Compound & Symmetry & Functional & Result \\
\hline
Sc2ReB6 & Pbam & r²SCAN & resistivity times mean free path along worst axis 65.9 ×10⁻¹⁶ Ω m² \\
yttrium manganese germanide YMnGe & P4/nmm & r²SCAN & resistivity times mean free path along worst axis 245 ×10⁻¹⁶ Ω m² \\
yttrium platinum silicide Y$_{2}$PtSi$_{2}$ & C2/m & r²SCAN & resistivity times mean free path along worst axis 29.4 ×10⁻¹⁶ Ω m²; spin polarisation of current 18 % \\
MnNi$_{2}$Pt$_{3}$ intermetallic & Cmmm & r²SCAN & resistivity times mean free path along worst axis 18.2 ×10⁻¹⁶ Ω m²; spin polarisation of current 57 % \\
CsIr2Sb2 & I4/mmm & r2SCAN+rVV10 & resistivity times mean free path along worst axis 98.6 ×10⁻¹⁶ Ω m² \\
titanium molybdenum boride Ti$_{3}$MoB$_{4}$ & Pm & r²SCAN & resistivity times mean free path along worst axis 27.4 ×10⁻¹⁶ Ω m² \\
Sr$_{2}$Pd$_{3}$AuSn$_{4}$ intermetallic & P$\bar{4}$m2 & r²SCAN & resistivity times mean free path along worst axis 37.0 ×10⁻¹⁶ Ω m² \\
Cr4GaC2As & P-6m2 & r²SCAN & resistivity times mean free path along worst axis 37.6 ×10⁻¹⁶ Ω m²; spin polarisation of current 80 % \\